DFT results

We ran PBEsol+DMFT on the (001) surface of Mn4CuS8 [F-43m] (4.6 Å film) (remark: not the ground state) and found that its maximum dynamically screened moment of a d shell in the paramagnetic state is 3.220 μB and its largest instantaneous d-shell moment m_inst is 3.461 μB.
When a neutral Cu-on-Ga antisite in Cu2GaAlO4 [Pmma] (32-atom cell) is calculated with PBEsol+DMFT, the maximum dynamically screened moment of a d shell in the paramagnetic state is 0.844 μB and the largest instantaneous d-shell moment m_inst is 0.940 μB.
We ran PBEsol+DMFT on La3FeAl3Si2 [P31m] and found that its maximum dynamically screened moment of a d shell in the paramagnetic state is 0.881 μB and its largest instantaneous d-shell moment m_inst is 1.978 μB.
We ran PBEsol+DMFT on Ni substituting for Sn (10-fold site) in Pt2Sn3 [P63/mmc] (16.7% Ni) and found that its maximum dynamically screened moment of a d shell in the paramagnetic state is 0.519 μB and its largest instantaneous d-shell moment m_inst is 1.032 μB.
When Mn3IrRhSe8 [Cm] is calculated with PBEsol+DMFT (remark: not the ground state), the maximum dynamically screened moment of a d shell in the paramagnetic state is 4.408 μB and the largest instantaneous d-shell moment m_inst is 4.460 μB.
We ran PBEsol+DMFT on N substituting for C in Mn2ZnC [R-3m] (1 in 7) and found that its maximum dynamically screened moment of a d shell in the paramagnetic state is 2.219 μB and its largest instantaneous d-shell moment m_inst is 2.774 μB.
When a (110) slab of TiIrCoSi [F-43m, no. 216] (t_film = 4.2 Å) is calculated with PBEsol+DMFT (remark: not the ground state), the maximum dynamically screened moment of a d shell in the paramagnetic state is 0.274 μB, the largest instantaneous d-shell moment m_inst is 1.563 μB and the quasiparticle mass renormalization is 1.290.
When Cl substituting for O (site 3 of 3) in NaFeSe2O8 [C2/m] (1 in 24) is calculated with PBEsol+DMFT, the maximum dynamically screened moment of a d shell in the paramagnetic state is 4.751 μB and the largest instantaneous d-shell moment m_inst is 4.776 μB.
We ran PBEsol+DMFT on Fe2SnPb3 [Fmm2, no. 42] and found that its maximum dynamically screened moment of a d shell in the paramagnetic state is 2.272 μB and its largest instantaneous d-shell moment m_inst is 2.574 μB.
When LaNiO3 [R-3c] is calculated with PBEsol+DMFT, the maximum dynamically screened moment of a d shell in the paramagnetic state is 0.572 μB and the largest instantaneous d-shell moment m_inst is 1.355 μB.
When L12 VPd3 is calculated with PBEsol+DMFT, the maximum dynamically screened moment of a d shell in the paramagnetic state is 1.742 μB, the largest instantaneous d-shell moment m_inst is 2.448 μB and the quasiparticle mass renormalization is 2.590.
We ran PBEsol+DMFT on a (001) slab of CrGe2 [Pnma, no. 62] (t_film = 12.3 Å) and found that its maximum dynamically screened moment of a d shell in the paramagnetic state is 3.365 μB and its largest instantaneous d-shell moment m_inst is 3.627 μB.